Within r2SCAN+rVV10, the reaction O-V(NMe2)3* → O-V(NMe2)(NMeCH2)* + HNMe2 (hydrogen transfer between ligands; following O-H* + V(NMe2)4 → O-V(NMe2)3* + HNMe2; the grafted V is bonded to one O of the surface) on α-cristobalite SiO2(101) terminated by 4.9 non-geminal single silanol groups per nm² (periodic surface cell, 1.63 nm²) (remark: not checked against measurements; the initial surface has a lower form; the reference surface isn't in its lowest form) is found to have an energy change of reaction, final state = separated products of 1.44 eV and a reaction energy with products still adsorbed of 0.48 eV.